First-principles data

compound & space group & method & result \\
\hline
IrV$_2$Te$_6$ & C2/m & r²SCAN & electrons per atom (filled shells, Ir 5d) 8.0; band centre from the Fermi level (filled shells, Ir 5d) -3.36 eV; electrons per atom (filled shells, V 3d) 3.9; band centre from the Fermi level (filled shells, V 3d) -1.56 eV; electrons per atom (filled shells, Te 5s) 1.8; band centre from the Fermi level (filled shells, Te 5s) -11.65 eV \\
LaBi$_2$O$_4$Se & P4/mmm & r²SCAN & electrons per atom (filled shells, La 5d) 1.1; band centre from the Fermi level (filled shells, La 5d) -2.98 eV; electrons per atom (filled shells, La 4f) 0.2; band centre from the Fermi level (filled shells, La 4f) -1.76 eV; electrons per atom (filled shells, Bi 6s) 1.7; band centre from the Fermi level (filled shells, Bi 6s) -8.70 eV \\
C$_7$H$_6$N$_4$S & P-1 & r2SCAN+rVV10 & electrons per atom (filled shells, S 3p) 3.4; band centre from the valence band top (filled shells, S 3p) -4.07 eV \\
AgTa2S4 & P3m1 & r2SCAN+rVV10 & electrons per atom (filled shells, Ag 4d) 9.8; band centre from the Fermi level (filled shells, Ag 4d) -4.66 eV; electrons per atom (filled shells, Ta 5d) 3.9; electrons per atom (filled shells, S 3p) 4.5; band centre from the Fermi level (filled shells, S 3p) -3.97 eV \\
AgGa$_5$Al$_2$ & P1 & r²SCAN & electrons per atom (filled shells, Ag 4d) 9.7; band centre from the Fermi level (filled shells, Ag 4d) -5.57 eV; electrons per atom (filled shells, Ga 4s) 1.2; band centre from the Fermi level (filled shells, Ga 4s) -5.87 eV; electrons per atom (filled shells, Ga 4p) 2.0; band centre from the Fermi level (filled shells, Ga 4p) -4.06 eV \\
Ag2CuNpO6 & C2/m & r2SCAN+U & electrons per atom (filled shells, Ag 4d) 9.7; band centre from the Fermi level (filled shells, Ag 4d) -2.17 eV; electrons per atom (filled shells, Cu 3d) 9.1; band centre from the Fermi level (filled shells, Cu 3d) -4.27 eV; electrons per atom (filled shells, Np 6d) 1.8; band centre from the Fermi level (filled shells, Np 6d) -4.61 eV \\
SrZnSn & P6$_3$/mmc & r²SCAN & electrons per atom (filled shells, Zn 3d) 10; band centre from the Fermi level (filled shells, Zn 3d) -7.84 eV; electrons per atom (filled shells, Sn 5s) 1.7; band centre from the Fermi level (filled shells, Sn 5s) -7.66 eV; electrons per atom (filled shells, Sn 5p) 4.3; band centre from the Fermi level (filled shells, Sn 5p) -2.18 eV \\
NaOsAsO6 & C2 & r²SCAN & electrons per atom (filled shells, O 2p) 4.8; band centre from the valence band top (filled shells, O 2p) -3.77 eV \\
CaPt$_4$Au & F-43m & r²SCAN & electrons per atom (filled shells, Pt 5d) 9.1; band centre from the Fermi level (filled shells, Pt 5d) -3.10 eV; electrons per atom (filled shells, Au 5d) 9.8; band centre from the Fermi level (filled shells, Au 5d) -3.63 eV \\
Zr$_3$CoGa$_3$ & C2/m & r²SCAN & electrons per atom (filled shells, Zr 4d) 3.0; band centre from the Fermi level (filled shells, Zr 4d) -1.66 eV; electrons per atom (filled shells, Co 3d) 7.8; band centre from the Fermi level (filled shells, Co 3d) -2.09 eV; electrons per atom (filled shells, Ga 4s) 1.1; band centre from the Fermi level (filled shells, Ga 4s) -6.73 eV \\
Nb$_3$MoGa$_2$C$_2$ & P3m1 & r²SCAN & electrons per atom (filled shells, Nb 4d) 4.1; band centre from the Fermi level (filled shells, Nb 4d) -3.35 eV; electrons per atom (filled shells, Mo 4d) 5.1; band centre from the Fermi level (filled shells, Mo 4d) -3.47 eV; electrons per atom (filled shells, Ga 4s) 1.1; band centre from the Fermi level (filled shells, Ga 4s) -6.66 eV \\
HfZr2Ni2Rh2As4 & Pm & r²SCAN & electrons per atom (filled shells, Rh 4d) 8.3; band centre from the Fermi level (filled shells, Rh 4d) -2.76 eV; electrons per atom (filled shells, As 4s) 1.5; band centre from the Fermi level (filled shells, As 4s) -12.04 eV; electrons per atom (filled shells, As 4p) 3.7; band centre from the Fermi level (filled shells, As 4p) -4.24 eV \\